Computed values

r2SCAN+D3(BJ) run on HNbS2 (space group R3m, #160), 2D sheet, 1 layer finished: formation energy per atom = -0.98 eV/atom
PBEsol run on Ta4Ru (space group I4/m), (100) surface, 7.2 Å film finished: electron work function = 3.92 eV
EAM (force field) run on Ag7Au3 (110) surface (space group C2/m, #12), 7.8 Å film finished: surface energy = 1.08 J m⁻²
N12 run on VNiGe (space group P21/m), (100) surface, 10.9 Å film finished: electron work function = 3.96 eV
PBEsol run on ordered Cd0.4Hg0.4Zn0.2Se0.4S0.6 (space group Cm, #8) finished: formation energy per atom = -0.45 eV/atom
PBEsol+DMFT run on PdPt3Si4Zr2 (space group P-4m2, #115), neutral interstitial Si (Si_{i}), 40-atom cell finished: maximum PM-phase persistent d-shell moment = 0.031 μB, maximum instantaneous local moment of a d shell = 0.773 μB
PBEsol run on Ir6NiPdPt4 (space group P-1, #2) finished: K0 = 322 GPa
r2SCAN run on IrRh8RuV2 (space group C2/m, #12) finished: mean Ir–neighbor distance (12 nearest neighbors) = 2.655 angstrom, mean Ru–neighbor distance (12 nearest neighbors) = 2.651 angstrom
HISS run on HgInPSe (11-20) surface (space group R3m, #160), 6.3 Å film finished: valence band maximum below the vacuum level = 6.05 eV
HISS run on ordered HfSe0.5Te1.5 (space group Pm, #6), 2D sheet, 1 layer finished: valence band maximum below the vacuum level = 5.26 eV
HSE06+D3 run on As2OS2 (space group C2/m, #12) (remark: doubtful) finished: harmonic mean of the directional hole effective masses = 1.002 m₀
r2SCAN run on Ag13In3 (space group Amm2, #38), neutral In-on-Ag antisite defect (InAg) (site 4 of 7), 32-atom cell finished: near-Fermi-level density of states (DOS, window half-width ≈ 0.4 eV) = 0.261 states/eV per atom
HSE06 run on AuCaInMg, (110) slab, about 12 Å thick (on the ordered crystal's own axes), with Al for the outermost In finished: theoretical energy band gap = 0.00 eV
r2SCAN+D3(BJ) run on Hf3ZrS7Te (space group P3m1) finished: a = 3.669 angstrom, unit-cell parameter c = 24.07 angstrom
HSE06+D3(BJ) run on TiSe5 (space group Cmcm), Bi substituting for Se (3-fold site), 10% Bi finished: theoretical E_LUMO − E_HOMO = 0.000 eV
r2SCAN run on P4V (001) surface (space group C2/c, #15), 8.1 Å film finished: surface energy = 1.00 J m⁻²